When UPd2Si2 in I4/mmm is calculated with rVV10, the magnetic moment is 0.00 μB/atom.
We ran SCAN on Mn3Sn2Se2 in R-3m (remark: doubtful: it relaxed to a cell whose proportions differ from the given one's by over 8%) and found that its magnetic moment is 1.48 μB/atom.
When Ba3Tb2O5Cl2 in I4/mmm is calculated with HSEsol, the magnetic moment is 1.00 μB/atom.
When V2Ti2O7 in C2/m is calculated with r²SCAN, the magnetic moment is 0.36 μB/atom.
We ran r²SCAN on CoMn2TiO6 in R3 and found that its magnetic moment is 0.50 μB/atom.
When TiCoIrAl in P4222 (on the lattice of TiCoNiAl) is calculated with LDA, the magnetic moment is 0.00 μB/atom.
When MgAgAs-type ErNiSb (biaxial ε∥ = +1%, (110) plane) is calculated with HSE, the magnetic moment is 1.00 μB/atom.
We ran HSE on Eu3HgSTe3 in R3m (biaxial ε∥ = +3%, (11-20) plane) and found that its magnetic moment is 2.62 μB/atom.
When KFe4F13 in I-4 is calculated with r²SCAN, the magnetic moment is 0.00 μB/atom.
When HfRhCoGa in F-43m is calculated with r²SCAN, the magnetic moment is 0.25 μB/atom.
When Ti4Ag3AuHg8 in I4/mmm is calculated with MS0, the magnetic moment is 0.46 μB/atom.
When CoPd3Ni in Cm is calculated with GGA-PBEsol, the magnetic moment is 0.73 μB/atom.